Simulation summary

formula, space group, case, theory, remark, WF [eV]
HfSi, -, "(001) surface slab, about 8 Å thick, with Pt for the outermost Hf", PBEsol, -, 4.88
Ti2SiGe (010), "P-6m2, hexagonal", 5.2 Å film, PBEsol, -, 3.88
PdTa2S3Se3, -, 2D form, r2SCAN, doubtful, 5.50
TiTaSi4, Amm2, "(010) surface, 7.1 Å film", PBE, -, 4.66
CuAl7 (010), "Cmmm, orthorhombic", 17.3 Å film, PBE, -, 4.05
CoCu (11-20), "P-6m2, hexagonal", 6.1 Å film, PBEsol, -, 4.57
RuIr (11-20), "P-6m2, hexagonal", 9.5 Å film, PBEsol, -, 4.83
CrTe, Fm-3m, "(001) surface, 8.6 Å film", PBE, -, 3.88